| formula | space group | case | functional | remark | result |
|---|---|---|---|---|---|
| Zr2RuGe2 | P4/mbm | +0.5% uniaxial strain along [110] | MACE-MPA-0 (machine-learned potential) | doubtful: it relaxed to a cell whose proportions differ from the given one's by over 8% | strain energy per atom 0.248 meV atom⁻¹; stress along the uniaxial loading direction (positive for tension) 0.910 GPa |
| In6S7 | P21/m, no. 11 | +1.5% (001) biaxial strain, out-of-plane dimension fixed | MACE-MPA-0 (machine-learned potential) | - | strain energy per atom 3.422 meV atom⁻¹; average in-plane normal stress (+ tensile, − compressive) 1.460 GPa |